| compound | symmetry | system | method | result |
|---|---|---|---|---|
| theta-alumina | - | complex of an Al vacancy defect and a N substitutional on O, charge -2, spin 1, on the Al site with 4 O at a mean 1.77 Å and the O site with 3 Al at a mean 1.83 Å, about Cs symmetry, nucleus: Al with 6 O at 1.84 to 1.96 Å, part of the defect, 3.53 Å from the atom with the most spin | HSE06 hybrid DFT | ²⁷Al CQ 4.90 MHz; asymmetry parameter η 0.72; net unpaired spin inside the atomic Voronoi polyhedron 0.000 electrons |
| wurtzite AlN | P63mc | Ge on Al's site next to a vacancy of Al, charge 0, spin 1, about C1 symmetry, nucleus: Al with 4 N at 1.87 to 1.89 Å, 1.87 Å from the atom with the most spin, the lower in isotropic coupling's size of 2 such | PBEsol on HSE06 geometries | ²⁷Al CQ -3.06 MHz; net unpaired spin inside the atomic Voronoi polyhedron 0.002 electrons |